Calculated properties

Q: What does DFT (PBEsol) give for Ga at the Mg position (site 2 of 2) in magnesium orthovanadate [Cmce] (1 out of 6)?
A: The energy of substitution is 3.21 eV.

Task: estimate the DFT (PBEsol) result for In substituting for Ga in MgPt5Ga [P4/mmm] (1 in 4).
Answer: energy of substitution 1.05 eV

Task: estimate the HSE06 hybrid DFT result for Bi at the Hf position (4-fold site) in Hf3Ge2 [P4/mbm] (1 out of 18).
Answer: energy of substitution 3.03 eV

Task: estimate the DFT-LDA result for Mo at the Cu position in Cu3AsS4 [P-43m] (1 out of 12) (remark: doubtful: it includes the strain energy of another functional's geometry).
Answer: energy of substitution 0.17 eV

Task: estimate the DFT (PBEsol) result for Pb at the In position (site 1 of 3) in In6GaAs7 [I-4m2] (1 out of 12).
Answer: energy of substitution 1.18 eV

Q: What does PET-OMat-S (machine-learned potential) give for Li at the Cu position (site 2 of 2) in Ag5Cu3 [Pmm2] (1 out of 12)?
A: The energy of substitution is -0.67 eV.

Q: What does r2SCAN meta-GGA give for C substituting for Se in Cu2ZnSnSe4 [I-42m] (1 in 16)?
A: The energy of substitution is 3.99 eV.

Task: estimate the DFT-LDA result for Li at the Ti position in titanium trisulfide [P21/m] (1 out of 8) (remark: doubtful: it includes the strain energy of another functional's geometry).
Answer: energy of substitution 4.10 eV

Q: What does BEEF-vdW give for P at the As position in SrPdCuAsSb [Cmme] (1 out of 6) (remark: doubtful: it includes the strain energy of another functional's geometry)?
A: The energy of substitution is 0.08 eV.

Task: estimate the PET-OMAD-S (machine-learned potential) result for Li at the Mg position (next to 6 Ga and 6 Mg) in Mg2Ga [P-62m] (1 out of 24).
Answer: energy of substitution -0.29 eV

Task: estimate the DFT (PBEsol) result for Zn substituting for Sc in scheelite-type ScVO4 [I41/a] (1 in 10).
Answer: energy of substitution 7.94 eV

Task: estimate the PET-MAD-S 1.6 (machine-learned potential) result for Ag at the Pd position in Sc4PdNi3 [R-3m] (1 out of 4).
Answer: energy of substitution 1.37 eV

Q: What does DFT (PBEsol) give for Ge substituting for Bi in rhombohedral Bi [R-3m] (1 in 32) (remark: doubtful)?
A: The energy of substitution is 0.56 eV.

Task: estimate the r2SCAN meta-GGA result for Sn at the Bi position in Ga4As3Bi [P-43m] (1 out of 4) (remark: doubtful).
Answer: energy of substitution 0.37 eV

Task: estimate the optB88-vdW result for H at the F position in strontium monofluorophosphate [P21/c] (1 out of 4) (remark: doubtful: it includes the strain energy of another functional's geometry).
Answer: energy of substitution 3.48 eV

Task: estimate the HSE06 hybrid DFT result for Ag substituting for In in GdInO3 [P63cm] (1 in 6) (remark: doubtful: it includes the strain energy of another functional's geometry).
Answer: energy of substitution 4.97 eV

Task: estimate the SOGGA result for Al substituting for Cd in Cd2Sn2AsSb3 [C2] (1 in 8) (remark: doubtful).
Answer: energy of substitution 0.14 eV

Task: estimate the HSE06 hybrid DFT result for Cd at the Zn position in La13Zn2 [P-1] (1 out of 4) (remark: doubtful: it includes the strain energy of another functional's geometry).
Answer: energy of substitution -0.12 eV

Q: What does PBEsol+D3(BJ) give for Cd at the Mg position (site 1 of 3) in SrMg6Ga2 [P4/mmm] (1 out of 24) (remark: doubtful: it includes the strain energy of another functional's geometry)?
A: The energy of substitution is -0.37 eV.

Task: estimate the r²SCAN+rVV10 result for Cu at the Mn position in MnRh2Ga [Fm-3m] (1 out of 8).
Answer: energy of substitution 1.04 eV

Task: estimate the MACE-MPA-0 (machine-learned potential) result for Bi substituting for Sb in Ga5AlAs5Sb [Cm] (1 in 4).
Answer: energy of substitution 0.65 eV

Task: estimate the SOGGA11 result for Cd substituting for Ag (site 1 of 3) in Ag6Cu [I4/mmm] (1 in 30).
Answer: energy of substitution -0.17 eV

Q: What does r²SCAN+rVV10 give for Pb at the Sn position in cubic tin dioxide [Pa-3] (1 out of 8) (remark: doubtful: it includes the strain energy of another functional's geometry)?
A: The energy of substitution is 2.72 eV.

Task: estimate the DFT (PBEsol) result for Sc at the Ti position (next to 4 Co, 4 Mo and 6 Ti) in Ti4MoCo3 [P4/mmm] (1 out of 16).
Answer: energy of substitution 0.65 eV